Computed values

We ran MACE-MPA-0 (machine-learned potential) on tetragonal Ti7Cr intermetallic (#139) and found that its energy of formation is 0.08 eV per atom.